Computed values

Crystal	Symmetry	Case	Functional	Remark	Result
Ba4Rh2AuZn	P-6m2	(11-20) surface, 9.0 Å film	DFT-LDA	doubtful: it includes the strain energy of another functional's geometry	surface energy 0.81 J/m2
(100)-oriented LaRhPdIn$_{2}$ surface	P4/nmm	t$_{film}$ = 9.1 Å	DFT (PBEsol)	-	density of states within about 0.2 eV of the Fermi level 0.592 states/eV per atom